First-principles data

DFT (PBEsol) predicts that the band of the Si-H stretch of SiH bonded to four Mo (one mode per cell) at the reacting site before the step SiH2* → SiH* + H* (earlier: SiH4 dissociates at its bond to H, then the fragment gives H to the face) on pristine Mo(110) slab (lateral cell size 1.1 nm²) (remark: such values missed their lab check in r2SCAN+rVV10) has a harmonic wavenumber of 2118 cm-1.

ωB97M-V/C-PCM//B3LYP-D4 gives NH2OH-induced W-O bond rupture in the WO2(OH)-OWO2OH cluster model of WO3 in aqueous media with the reagent's O as the donor atom (with 3 extra explicit water molecules and 1 M etchant, route where the new group first attaches to the metal) (remark: this method missed its lab check; includes the metal's uptake of water; the metal may hold too few waters; forms with a further bridge, which can be much lower, were left out) a Gibbs energy of the reactant complex relative to the separated reactants (25 °C) of -80.2 kJ/mol, a Gibbs energy of the first transition state relative to the separated reactants (W-O forms and H transfer, 25 °C) of -77.8 kJ/mol, a Gibbs energy of the intermediate relative to the separated reactants (with the bond whole and a new group other than water on the metal, 25 °C) of -111.1 kJ/mol, a Gibbs energy of the second transition state relative to the separated reactants (W-O breaks, 25 °C) of -65.7 kJ/mol and a Gibbs energy of the product complex relative to the separated reactants (25 °C) of -65.9 kJ/mol.

HSE06 hybrid DFT predicts that C on O's site with added H near the interface of amorphous Al2O3 on amorphous InGaZnO4 (6.3 Å into the amorphous InGaZnO4 from interface 2) (remark: one site in one model) has a net spin moment (charge state +5) of 0.00 μB.

DFT (PBEsol) gives the band of the bend of OH bonded to Si (mixed with the rock of CH3 bonded to Si; 2 modes per cell) on α-cristobalite SiO2(101) surface with 2.4 trimethylsiloxy and 2.4 OH groups per nm² (lateral cell size 1.6 nm²) (remark: not checked against measurements; one of several forms of this termination; less sure, as it couples to atoms that were held) an infrared intensity (per cell, field normal to the surface) of 25 km/mol.

LAK on r2SCAN geometries predicts that a Ga atom (bonded to 5 O; 2.79 Å from the defect) at interstitial H (charge +1; as a hydroxyl; nearest metals Ga at 2.4 Å, Ga at 2.4 Å, Ga at 2.8 Å, Zn at 2.9 Å and Ga at 3.0 Å) in amorphous multicomponent oxide with In, Ga and Zn cations in a mole ratio of 1:4:1 (remark: such values missed their lab check; a learned potential made the glass) has a quadrupole coupling C_Q of ⁷¹Ga of -17.4 MHz.

ωB97M-V/SMD//B3LYP-D4 gives the oxidation of SiF3-H at the Si-H bond by aqueous H2O2 in the presence of HCl (3 additional explicit water molecules, 1 M preassociated etchant, stepwise oxidation) (remark: this method missed its lab check; the change with temperature is unreliable) a Gibbs energy barrier at 80 °C (largest rise from the reactants or any minimum reached first) of 105.8 kJ/mol and a log10 of the Eyring rate per bond in s⁻¹ (80 °C, 1 mol/L of preassociated etchant) of -2.8.

r2SCAN meta-GGA gives a Ga atom (bonded to 4 O; 3.20 Å from the defect) at an O vacancy (charge +2; the missing O was bonded to 2 Ga and 1 Zn; nearest metals Zn at 1.8 Å, Ga at 2.0 Å, Ga at 2.4 Å, Ga at 3.0 Å and Zn at 3.2 Å) in amorphous Ga-Zn-O with Ga:Zn = 1:1 (remark: not checked against measurements; a learned potential made the glass; without the cell's charged background, about 0.2 eV higher per unit of positive charge; with the core hole its sign may differ) an initial-state Ga 1s binding-energy shift (relative to its element's mean in the defect-free film) of 0.56 eV and an initial-state Ga 1s binding-energy shift (relative to the same atom without the defect) of 0.27 eV.

HSE06 on r2SCAN geometries predicts that an O atom (bonded to 2 In and 2 Zn; 1.74 Å from the defect) at interstitial H (charge +1; as a hydroxyl; nearest metals Zn at 2.3 Å, Zn at 2.4 Å, In at 2.5 Å, Zn at 2.5 Å and Zn at 2.6 Å) in amorphous In-Zn oxide (In:Zn = 1:2) (remark: such values missed their lab check; a learned potential made the glass) has a quadrupole coupling C_Q of ¹⁷O of 2.27 MHz.